Calculated properties

MgZnCd2O4 (Pm) | DFT (r2SCAN) | mean distance from Zn to its 4 nearest neighbours: 1.985 Å | mean distance from Cd to its 4 nearest neighbours: 2.206 Å
monoclinic beryllium zinc cadmium telluride (BeZnCdTe3) (Cc) | DFT-PBEsol | mean distance from Zn to its 4 nearest neighbours: 2.627 Å | mean distance from Cd to its 4 nearest neighbours: 2.786 Å
triclinic zinc cadmium mercury telluride (ZnCdHg10Te12) (P1) | DFT-PBEsol | mean distance from Zn to its 4 nearest neighbours: 2.690 Å
orthorhombic zinc cadmium arsenide (Zn3CdAs8) (C222) | DFT-PBEsol | mean distance from Zn to its 4 nearest neighbours: 2.527 Å
monoclinic mercury zinc cadmium telluride (Hg4ZnCdTe6) (C2) | DFT-PBEsol | mean distance from Zn to its 4 nearest neighbours: 2.674 Å | mean distance from Cd to its 4 nearest neighbours: 2.851 Å
triclinic Cd8ZnHg3S2Se10 (P1) | DFT (r2SCAN) | mean distance from Zn to its 4 nearest neighbours: 2.475 Å
MgZnCdO3 (Cm) | DFT-PBE | mean distance from Zn to its 4 nearest neighbours: 2.018 Å | mean distance from Cd to its 4 nearest neighbours: 2.220 Å
orthorhombic ZnCd3Te2Se2 (Fmm2) | DFT-PBE | mean distance from Zn to its 4 nearest neighbours: 2.593 Å
Mg2ZnCd5O8 (Pm) | DFT (r2SCAN) | mean distance from Zn to its 4 nearest neighbours: 2.002 Å | mean distance from Cd to its 4 nearest neighbours: 2.198 Å
monoclinic Mg3ZnCd2S3Se3 (Cm) | DFT-PBE | mean distance from Zn to its 4 nearest neighbours: 2.424 Å | mean distance from Cd to its 4 nearest neighbours: 2.614 Å
monoclinic ZnCd3S3Se (Cm) | DFT-PBEsol | mean distance from Zn to its 4 nearest neighbours: 2.394 Å | mean distance from Cd to its 4 nearest neighbours: 2.543 Å
monoclinic MgZn5S2Se3Te (Pm) | DFT (r2SCAN) | mean distance from Zn to its 4 nearest neighbours: 2.457 Å | mean distance from Mg to its 4 nearest neighbours: 2.538 Å
monoclinic beryllium zinc cadmium oxide (Be2ZnCdO4) (Pm) | DFT-PBEsol | mean distance from Zn to its 4 nearest neighbours: 2.009 Å | mean distance from Cd to its 4 nearest neighbours: 2.154 Å
monoclinic Hg3ZnCdSeTe4 (Cm) | DFT (r2SCAN) | mean distance from Zn to its 4 nearest neighbours: 2.663 Å | mean distance from Cd to its 4 nearest neighbours: 2.762 Å
monoclinic MgCd2ZnHg2O6 (Cm) | DFT-PBEsol | mean distance from Zn to its 4 nearest neighbours: 1.990 Å | mean distance from Hg to its 4 nearest neighbours: 2.265 Å
Mg2ZnSi3N6 (Cm) | PBE+D3(BJ) | mean distance from Zn to its 4 nearest neighbours: 1.995 Å | mean distance from Mg to its 4 nearest neighbours: 1.994 Å
ZnCdSSe (Pm) | DFT-PBE | mean distance from Zn to its 4 nearest neighbours: 2.443 Å | mean distance from Cd to its 4 nearest neighbours: 2.611 Å
orthorhombic Zn2Cd2SSeTe2 (Pmm2) | DFT-PBE | mean distance from Zn to its 4 nearest neighbours: 2.575 Å
monoclinic magnesium zinc cadmium oxide (MgZn2Cd3O6) (C2) | DFT-PBEsol | mean distance from Zn to its 4 nearest neighbours: 1.987 Å | mean distance from Cd to its 4 nearest neighbours: 2.189 Å
Mg2ZnCuO4 (Pm) | DFT-PBEsol | mean distance from Zn to its 4 nearest neighbours: 1.967 Å | mean distance from Cu to its 4 nearest neighbours: 1.972 Å
monoclinic magnesium zinc cadmium oxide (MgZnCd4O6) (Cm) | DFT-PBE | mean distance from Zn to its 4 nearest neighbours: 2.020 Å | mean distance from Cd to its 4 nearest neighbours: 2.215 Å
MgCdZnCuO4 (Pm) | DFT-PBEsol | mean distance from Zn to its 4 nearest neighbours: 1.990 Å | mean distance from Cu to its 4 nearest neighbours: 1.984 Å
Mg3ZnSi4O12 (C2) | DFT-PBEsol | mean distance from Zn to its 4 nearest neighbours: 1.941 Å | mean distance from Mg to its 4 nearest neighbours: 1.937 Å